{"formula": "unsupported (111) nanosheet comprising 5 cationic layers of m-ZrO2 (P21/c)", "case": "49 Å² surface cell, 2 H2O added to each of the top and bottom faces", "xc": "r2SCAN+rVV10", "remark": "this method missed its lab check", "surface energy σ (mean of both faces, relative to the crystal and free H2O at 0 K) [J/m²]": 0.47, "adsorption energy per H2O relative to the bare film (negative if favorable) [eV]": -1.686}
{"formula": "slab model of the orthorhombic Pca21 HfO2 (100) surface (free-standing, 8 cation layers)", "case": "polarization along c, fluorine substituted for oxygen 2:1 on both surfaces, 2 O replaced per surface per 25 Å² cell", "xc": "HSE06 on r2SCAN+rVV10 geometries", "remark": "not checked against measurements", "surface energy σ (mean of both faces, relative to the crystal and free HF and H2O at 0 K) [J/m²]": -1.08, "total energy referenced to the monoclinic (P21/c) bulk crystal and isolated HF and H2O at T = 0 K [meV per cation]": -140.6, "E_rel of the parent crystal (reference: bulk monoclinic P21/c) [meV per cation]": 72.4, "E(products) − E(reactants) per O replaced by 2 F when the clean slab reacts with HF and liberates H2O [eV]": -2.061, "abs(E_vac(top face) − E_vac(bottom face)) [eV]": 0.00, "change in ionization potential relative to the bare film (from the bulk VBM, averaged over both surfaces) [eV]": 1.55}